Simulation summary

Formula	Symmetry	Case	Method	Result	experimental value
zincblende ZnS	F-43m	temperature: 300	hybrid DFT (HSE06)	lattice thermal conductivity along the c axis at room temperature (BTE, HSE06) 35.46 W/(m K)	thermal conductivity = 27 W/(m K) (cubic, 300 K)
La3YO6	Ia-3	-	hybrid DFT (HSE06)	cell volume per atom 17.4 A^3/atom	-
Ba4TiTa3O12	P4/mmm	-	DFT (r2SCAN)	ΔR between polarizations at 633 nm 3 points; average interband ε2 from 800 to 2500 nm 3.1; ⟨σ_abs⟩/V over the 700–1350 nm band for a small sphere in H₂O 45.8 μm² per μm³; ⟨σ_abs⟩/V over the 400–700 nm band for a small sphere in H₂O 4.7 μm² per μm³	-
Ge3Te4	P-3m1	no spin	r2SCAN+rVV10	calculated density 6.24 g/cm^3; cohesive energy 3.21 eV atom⁻¹; Fermi-level density of states 0.33 per eV per atom	-